Simulation summary

* AlLa4Te3 (space group P2/c): r2SCAN+rVV10 electrons per atom (filled shells, La 5d) 2.1, band centre from the Fermi level (filled shells, La 5d) -2.39 eV, electrons per atom (filled shells, La 4f) 0.1, band centre from the Fermi level (filled shells, La 4f) -1.99 eV, electrons per atom (filled shells, Al 3p) 2.3, band centre from the Fermi level (filled shells, Al 3p) -0.73 eV
* In6Ag12Mg (space group R-3): r²SCAN electrons per atom (filled shells, Ag 4d) 9.8, band centre from the Fermi level (filled shells, Ag 4d) -5.05 eV, electrons per atom (filled shells, In 5s) 1.4, band centre from the Fermi level (filled shells, In 5s) -5.61 eV, electrons per atom (filled shells, In 5p) 2.5, band centre from the Fermi level (filled shells, In 5p) -2.97 eV
* V2GdLaO8 (space group I-4m2): r²SCAN electrons per atom (filled shells, Gd 4f) 7.1, band centre from the valence band top (filled shells, Gd 4f) -2.19 eV, electrons per atom (filled shells, V 3d) 2.9, band centre from the valence band top (filled shells, V 3d) -2.85 eV, electrons per atom (filled shells, O 2p) 4.8, band centre from the valence band top (filled shells, O 2p) -1.80 eV
* SnPdHo (space group Pnma): r²SCAN electrons per atom (filled shells, Ho 5d) 2.0, band centre from the Fermi level (filled shells, Ho 5d) -2.41 eV, electrons per atom (filled shells, Pd 4d) 9.3, band centre from the Fermi level (filled shells, Pd 4d) -3.41 eV, electrons per atom (filled shells, Sn 5s) 1.3, band centre from the Fermi level (filled shells, Sn 5s) -7.88 eV
* HgKSb (space group P63/mmc): r2SCAN+rVV10 electrons per atom (filled shells, Sb 5p) 4.4, band centre from the Fermi level (filled shells, Sb 5p) -1.93 eV
* MoNbHf (space group I4mm): r²SCAN electrons per atom (filled shells, Hf 5d) 2.9, band centre from the Fermi level (filled shells, Hf 5d) -1.73 eV, electrons per atom (filled shells, Nb 4d) 4.2, band centre from the Fermi level (filled shells, Nb 4d) -1.79 eV, electrons per atom (filled shells, Mo 4d) 5.4, band centre from the Fermi level (filled shells, Mo 4d) -1.84 eV
* Zn4Pd5Sc (space group P4/mmm): r²SCAN electrons per atom (filled shells, Sc 3d) 1.8, band centre from the Fermi level (filled shells, Sc 3d) -2.76 eV, electrons per atom (filled shells, Pd 4d) 9.5, band centre from the Fermi level (filled shells, Pd 4d) -3.43 eV, electrons per atom (filled shells, Zn 3d) 10, band centre from the Fermi level (filled shells, Zn 3d) -7.50 eV
* Sn3PtPd4La2 (space group P-4m2): r²SCAN electrons per atom (filled shells, Pt 5d) 9.1, band centre from the Fermi level (filled shells, Pt 5d) -2.78 eV, electrons per atom (filled shells, Sn 5s) 1.4, band centre from the Fermi level (filled shells, Sn 5s) -7.78 eV, electrons per atom (filled shells, Sn 5p) 2.7, band centre from the Fermi level (filled shells, Sn 5p) -2.96 eV
* Pd3Sr2AsP2 (space group Immm): r²SCAN electrons per atom (filled shells, P 3p) 3.9, band centre from the Fermi level (filled shells, P 3p) -3.77 eV
* SnAu3Ba2 (space group Imm2): r²SCAN electrons per atom (filled shells, Ba 5p) 6.0, band centre from the Fermi level (filled shells, Ba 5p) -13.93 eV, electrons per atom (filled shells, Au 5d) 9.8, band centre from the Fermi level (filled shells, Au 5d) -4.44 eV, electrons per atom (filled shells, Sn 5s) 1.7, band centre from the Fermi level (filled shells, Sn 5s) -7.21 eV
* Sm3WO9B (space group P63): r²SCAN electrons per atom (filled shells, O 2p) 4.9, band centre from the valence band top (filled shells, O 2p) -2.03 eV
* BaBiBO4 (space group P21/m): r²SCAN electrons per atom (filled shells, B 2p) 0.9, band centre from the valence band top (filled shells, B 2p) -4.71 eV, electrons per atom (filled shells, O 2p) 5.1, band centre from the valence band top (filled shells, O 2p) -2.59 eV